Computed values

When a v_O-Mg_Ti pair in tetragonal strontium titanium oxide (charge +1, spin 1/2, on the O site with 4 Sr and 2 Ti at a mean 2.49 Å, about C1 symmetry, nucleus: O with 2 Ti at 1.90 to 2.05 Å and 2 Sr at 2.62 to 2.68 Å, 2.85 Å from the atom with the most spin) is calculated with DD-PBE0 on HSE06 geometries (remark: this charge is never the stable one; some of the distortion may be the host's own), the isotropic ¹⁷O HFCC is -4.37 MHz, the axial component of the ¹⁷O hyperfine tensor, (A∥ − A_iso)/2 is -5.89 MHz, the ¹⁷O CQ is -1.30 MHz and the integrated spin magnetization in the atom's Voronoi volume is 0.035 electrons. We ran HSE06+D3(BJ)//r2SCAN+rVV10 on an isolated Zn adatom on single-layer WS2 (unreacted with the surface) (remark: the same calculation in r2SCAN+rVV10 missed its lab check) and found that its binding energy relative to the free atom (positive = bound) is 0.39 eV. We ran PBE0-D3(BJ) on r2SCAN+rVV10 geometries on the reaction Si-O + H2S → Si-SH + H-O of one molecule with one Si-O bond in amorphous phosphosilicate with a 1:8 phosphorus-to-silicon atom ratio (represented by Si32P4O74) (attack on Si bonded to 4 O, cleaving one typical 1.61 Å bond to O that bridges 2 Si at 158°) (remark: barely checked against measurements; the glass is a bond-switching model; probably about 0.2 eV too low, to judge by coupled cluster on molecules) and found that its saddle-point energy (isolated molecule + pristine glass taken as zero) is 2.33 eV and its energy barrier relative to the most stable pre-reaction complex at the bond is 2.57 eV. We ran r2SCAN on Hf diffusion along the Σ7 (21-30)[0001] symmetric tilt grain boundary in hcp Ru (remark: this method missed its lab check) and found that its relative energy of substitutional Hf, referenced to the most stable Hf state there is 0.00 eV, its energy of substitutional Hf paired with an Ru-site vacancy, relative to the lowest-energy Hf state there is 1.20 eV and its E(Hf interstitial or interstitialcy) − E(most stable Hf state there) is 0.97 eV. We ran r2SCAN molecular dynamics on a recoiling N atom in GaN [P63mc] (wurtzite structure, bonded to 4 Ga, 192-atom cell at 0 K, kicked along [-0.37 1 -0.63 0.32], 20° from pointing at a bonded neighbour, on a line that passes 0.7 Å from the Ga atom 1.8 Å ahead) and found that its peak kinetic energy of any non-PKA atom (11.9 eV recoil) is 3.0 eV, its peak kinetic energy of any non-PKA atom (14.3 eV recoil) is 3.7 eV, its peak kinetic energy of any non-PKA atom (17.2 eV recoil) is 4.4 eV, its peak kinetic energy of any non-PKA atom (20.6 eV recoil) is 5.3 eV, its peak kinetic energy of any non-PKA atom (24.8 eV recoil) is 6.3 eV and its peak kinetic energy of any non-PKA atom (27.1 eV recoil) is 6.9 eV. When the band of the C-H stretch of CH bonded to two C and O (one mode per cell) at the reacting site after the step O-AlMe(OiPr)* + H2O → O-Al(OH)(OiPr)* + CH4 (earlier: AlMe2(OiPr) monomer binds at O-H and loses Me as CH4) on amorphous InGaZnO4 slab bearing 6.9 OH per square nanometer of surface (1.2 nm² surface cell) is calculated with PBEsol (remark: one small patch, and a learned potential made the glass; the product may have lower forms), the ⟨d⟩ of the stretching bonds is 1.108 Å. When an O atom (bonded to 1 In and 2 Ga; 2.61 Å from the defect) at an O vacancy holding one H (charge -1; as H on metal; the missing O was bonded to 2 In and 2 Ga; nearest metals In at 1.8 Å, Ga at 2.0 Å, In at 2.1 Å, Ga at 2.5 Å and Ga at 3.7 Å) in amorphous In-Ga oxide (In:Ga = 1:2) is calculated with LAK on r2SCAN geometries (remark: such values missed their lab check; a learned potential made the glass; metals trap two of the electrons, and in HSE06 such forms are almost never as stable as charge +1), the nuclear quadrupole coupling constant C_Q of ¹⁷O is 5.10 MHz. When the reaction Ge-Se + NH3 → Ge-NH2 + H-Se of one molecule with one Ge-Se bond in GeSe2 glass (at one 2.4 Å bond picked for a low product, with the attacked Ge bonded to 4 Se, and the leaving Se to 1 Se and 1 Ge at an angle of 108° to the bond, with the molecule beside it, before it reacts) is calculated with r2SCAN+rVV10 (remark: a learned potential made the glass), the Ge···Se separation of the attacked centre and the leaving atom is 2.55 Å, the Ge–N distance (attacked atom to the molecule's N) is 2.18 Å, the interatomic distance between the reacting molecule's N and the migrating H is 1.02 Å and the Se(leaving)–H(transferred) distance is 3.10 Å. When an extra Rh atom in amorphous Sc2O3 (charge +3, Fermi level at mid-gap, mean over cells' lowest sites) is calculated with PBEsol on r2SCAN geometries (remark: not checked against measurements; a learned potential made the glass), the solution energy referenced to bulk Rh is 2.84 eV and the solution energy relative to a free Rh atom is -3.83 eV. We ran r2SCAN on an O atom (bonded to 3 Ga; 2.65 Å from the defect) at an O vacancy with one H 2.3 Å away (charge -1; as H on metal; the missing O was bonded to 3 Ga; the metals nearest to the vacant site are Ga at 1.0 Å, Ga at 1.7 Å, Ga at 3.0 Å, Ga at 3.5 Å and Ga at 3.6 Å) in Ga2O3 in the amorphous phase (remark: such values missed their lab check; a learned potential made the glass; metals trap two of the electrons; includes a lasting rearrangement of the glass) and found that its nuclear quadrupole coupling constant C_Q of ¹⁷O is 6.18 MHz and its electric-field-gradient (EFG) asymmetry η is 0.21. When O vacancy with added H near the amorphous Al2O3/amorphous SiO2 interface (2.6 angstroms inside the Al2O3 (amorphous) from interface 1) is calculated with HSE06 (remark: one site in one model; not checked against measurements), the detachment energy of hydrogen as a free atom, with the charge state staying at +1 is 3.64 eV. We ran B3LYP-D4/C-PCM on Si-O bond breaking by HF2⁻(aq) in SiO2 modeled as a SiF3-OSi(OH)3 cluster (with 4 extra explicit water molecules and 1 M etchant, via an associative route) (remark: this method missed its lab check) and found that its Gibbs energy change at 25 °C on going from the structure at the foot of the ωB97M-V barrier to the one at its top is 24.1 kJ/mol. When the gas-phase conversion of PtHCl(CO)2 to PtH2(CO)2 via protonolysis by H2 with release of HCl is calculated with ωB97X-D3(BJ), the reacting Pt-Cl bond length in reactant 1 is 2.29 Å, the Mayer bond order (MBO) of the reactive Pt–Cl bond in the first reactant is 0.80, the Hirshfeld partial charge on the Pt atom of the first reactant is 0.22 e, the H–H distance of the second reactant's reacting bond is 0.76 Å and the bond order (Mayer) of the second reactant's H-H bond involved in the reaction is 1.00. When the aqueous conversion of [Ni(H2O2)(O2)(H2O)4]⁺ (octahedral, quartet, ligand bound by 1 O and 1 OH, protonated at O and coordinated O) to [Ni(H2O2)(O2)(H2O)3]⁺ (octahedral, doublet, ligand bound by 2 O and 1 OH, protonated at O and coordinated O) (balanced by liquid water; ligand, in any protonation state: peroxide) is calculated with LC-ωPBE-D3(BJ)/SMD//B3LYP-D4 with no outer waters (remark: not checked against measurements; a ligand is largely a radical, so the oxidation state is only formal), the ΔG° at 25 °C is 62.9 kJ/mol. We ran a mean-field microkinetic model on r2SCAN+rVV10//rev-vdW-DF2 (worse than guessing on published processes) on thermal ALD of Ti5Si3 onto the (0001) surface of Ti5Si3, Si/Ti-terminated, from Ti[CH3CH(CH3)O]4, SiCl4 and H2 in sequence (doses: 10 Pa for 2 s then 100 Pa for 10 s then 100 Pa for 10 s, with 5 s purges) (remark: this model missed its lab check; the model has no sink for the precursor's carbon, so any that stays limits growth; some by-products' volatility is assumed; etching, with solid SiO2 favoured; that may be false, as this functional puts deposition too far uphill) and found that its net Si loading per cycle at T = 300 °C is -0.28 atoms/nm², its net Ti loading per cycle at T = 300 °C is -0.46 atoms/nm², its net Si loading per cycle at T = 400 °C is -0.54 atoms/nm² and its net Ti loading per cycle at T = 400 °C is -0.89 atoms/nm². We ran PBEsol on the band of the bend of OH bonded to three La (the 3rd highest in wavenumber of 3 such; 2 modes per cell) at the reacting site before the step O-HfCl3* + H2O → O-HfCl2(OH)* + HCl (earlier: HfCl4 binds at O-H and loses Cl as HCl) on hydroxylated hexagonal La2O3(0001) surface with 10.0 OH/nm² (1.2 nm² surface cell) (remark: not checked against measurements; one of several forms of this termination; less sure, as it couples to atoms that were held) and found that its IR intensity per cell from the dynamic dipole normal to the surface is 4.7 km/mol. We ran harmonic transition-state theory on optB88-vdW//rev-vdW-DF2 on the dissociation of surface-bound SiIOCH(CH2N(CH3)2)(CH3) into surface-bound 1-dimethylamino-2-propoxide (dmap) and SiI on Ni/Si-terminated NiSi(010) (axes b < a < c) (dmap: 1-dimethylamino-2-propoxide) (remark: the same calculation in rev-vdW-DF2 missed its lab check on barriers; the saddle has no imaginary mode on a rigid slab) and found that its log10 of the forward rate constant in s⁻¹ at 200 °C is 10.8, its log10 of the forward rate constant in s⁻¹ at 300 °C is 11.0, its log10 of the forward rate constant in s⁻¹ at 400 °C is 11.1 and its log₁₀(k_−1/s⁻¹), reverse step, per site with θ = 1 for each reacting adsorbate, T = 300 °C is 8.5. We ran r2SCAN on a Se_As-Cu_Ga pair in zinc-blende gallium(III) arsenide [F-43m] (charge-state-specific ground-state geometry) and found that its lowest of the three principal elastic dipole components, charge -1, Fermi level pinned to the VBM (positive = lattice dilation) is -2.1 eV, its second-largest principal value of the elastic dipole tensor Pij at q = -1 with the Fermi level at the valence band edge (positive sign for expansion) is -1.5 eV and its largest principal value of the elastic dipole tensor in charge state -1 with the Fermi level at the VBM (positive for lattice expansion) is -1.5 eV. We ran ωB97X-D3(BJ) on the transition state of the gas-phase protolysis Ga(C2H5)(NH2)2 + NH3 → Ga(NH2)3 + C2H6 (singlet path) and found that its length of the forming H–C bond is 1.44 Å and its Mayer bond order (MBO) of the H–C bond being formed is 0.43. We ran ωB97X-D3(BJ) on the gas-phase protolysis Rh(EtCp)(chd) + HCOOH → Rh(HCOO)(chd) + EtCpH (EtCpH: 1-ethylcyclopentadiene, chd: 1,3-cyclohexadiene) and found that its ΔSr(T = 298 K, P = 1 bar) is 22.2 J/(mol K) and its reaction zero-point energy change ΔE_ZPE is -3.1 kJ/mol. We ran B3LYP-D4/C-PCM on the first transition state in the aqueous cleavage of the Si-Ge bond of Si(OH)-Ge at a corner of a ten-atom cage cut from silicon and capped with H, as on a (111) face, with Si elsewhere (a cluster model of SiGe) by OH⁻ (3 further explicit waters, etchant at 1 mol/L, direct path with no adduct; at this point: Si-O forms, Si-Ge breaks and H transfer) and found that its Si–Ge distance to the leaving group is 2.446 Å, its abs(ν_imag) is 159 cm⁻¹, its length of the forming Si–O bond is 2.479 Å and its angle between the forming bond and the leaving-group bond is 172 °. We ran r2SCAN on grain-boundary diffusion of Ru in the fcc Rh Σ5 (001) twist boundary (remark: this method missed its lab check; may depend on the cell's width) and found that its Q along [310] (formation + migration) is 2.27 eV. We ran DD-PBE0 on HSE06 geometries on an Al_In-Al_In pair in bixbyite indium sesquioxide [Ia-3] (charge +1, spin 1/2, on the In site with 6 O at a mean 2.18 Å and the In site with 6 O at a mean 2.19 Å, about C1 symmetry, nucleus: O with 1 Al at 2.13 Å, 3 In at 2.17 to 2.22 Å and 1 O at 2.34 Å, 2.34 Å from the atom with the most spin) and found that its isotropic ¹⁷O HFCC is -42.6 MHz, its axial component of the ¹⁷O hyperfine tensor, (A∥ − A_iso)/2 is -38.2 MHz, its ¹⁷O CQ is -4.01 MHz and its integrated spin magnetization in the atom's Voronoi volume is 0.231 electrons. We ran RPBE on r2SCAN geometries on Zn diffusing by the vacancy mechanism in zirconium diboride [P6/mmm] (substitutional on the Zr site, paired with V_Zr) (remark: the same calculation in r2SCAN missed its lab check; may not be converged with the cell's size) and found that its extrinsic diffusion activation energy (fixed vacancy concentration) is 4.49 eV. We ran r2SCAN on Ge (Fd-3m) with Mg on 3.12% of the Ge sites (1.4×10²¹ cm⁻³) (periodic array of neutral dopants, at the undoped r2SCAN lattice, no spin-orbit coupling, conduction band edge taken at L) (remark: not checked against measurements) and found that its doping-induced valence band edge shift (aligned at the host cores) is 0.324 eV, its Bloch spectral weight of the VB edge is 82 %, its magnesium character of the valence band edge is 1.8 %, its dopant-induced CB edge shift (host-core reference) is 0.145 eV, its fraction of spectral weight preserved at the conduction band edge is 83 % and its percentage contribution of magnesium to the conduction band minimum (CBM) is 0.3 %. When an O atom (neighbours Zn at 1.90 Å (which has 3 O), Zn at 2.00 Å (4 O), In at 2.05 Å (4 O); 2.77 Å from the defect) at an O vacancy with one H 2.7 Å away (charge 0; as H on metal; the missing O was bonded to 1 In and 3 Zn; the metals nearest to the vacant site are Zn at 1.9 Å, Zn at 2.0 Å, In at 2.2 Å, Zn at 2.2 Å and Zn at 3.1 Å) in amorphous In-Ga-Zn-O (In:Ga:Zn = 5:1:6) is calculated with r2SCAN (remark: a learned potential made the glass; it may ionize in a larger cell; this form is never the stable one in HSE06), the Ns↑ − Ns↓ in the atom's PAW sphere is 0.006 electrons and the α minus β p-electron population in the atom's PAW sphere is 0.017 electrons. We ran HISS on Al_Si near the interface of the SiO2-capped polar faces of Al0.25Ga0.75N (2.4 Å into amorphous SiO2 from interface 1 (metal-polar Al0.25Ga0.75N(0001)/SiO2), site bonded to 4 O) (remark: one site in one model; shallow levels aren't counted) and found that its stable charge state at the VBM of Al0.25Ga0.75N is 1 e and its q(EF = E_CBM), Al0.25Ga0.75N is -1 e. When the RuAl(110)-supported W_3 cluster (bare support) (unreacted with the surface) is calculated with r2SCAN+rVV10 (remark: this method missed its lab check; the slab's magnetism may be an artefact), the energy of the heaped or upright form relative to the flat-lying form is 2.55 eV. We ran r2SCAN on one added atom of ruthenium in rhodium silicide [Pnma] (Rh-site kick-out, with the displaced Rh kept in the cell) and found that its Bader charge on Ru is -0.64 e, its Ru magnetic moment is 0 Bohr magnetons, its Ω_rel is 19.8 Å³, its d_min(Ru-Si) is 2.38 Å and its d_min(Ru-Rh) is 2.61 Å. We ran r2SCAN on Sc on Hf's site next to W on Hf's site in monoclinic HfO2 [P21/c] (charge +1) and found that its Bader charge on a single O atom at 1.2 Å from the defect centre is -1.20 e, its Bader charge on a single O atom at 1.3 Å from the defect centre is -1.14 e, its Bader charge on a single O atom at 2.4 Å from the defect centre is -1.16 e, its Bader charge on a single O atom at 2.5 Å from the defect centre is -1.29 e, its average Bader charge of 2 O atoms 2.6 Å from the defect center is -1.33 e and its O QTAIM charge (single atom, 3.0 Å from the defect centre, lower-valued of 2 site types there) is -1.36 e. When a v_Lu-N_i pair in lutetium monosilicide [Cmcm] (in a hole beside the vacant site) is calculated with PBEsol + defect scattering theory (remark: not checked against measurements; probably only metastable against splitting into two defects), the average residual resistivity per at.% over crystal directions, dilute limit is 64.0 μΩ cm per at.%. When interstitial Sr in amorphous SiBCN containing 8% H (net charge +2, Fermi energy at midgap, cell average over ground-state sites) is calculated with HSE06 on r2SCAN geometries (remark: not checked against measurements; the glass is a bond-switching model; the guest binds to a flaw of the glass in some cells; the glass settled further in some cells), the solution energy relative to a free Sr atom is -3.48 eV.